First-principles data

r2SCAN predicts that CuTlCs₂F₆ (#65) has a magnetic moment of 0.0 Bohr magnetons per atom.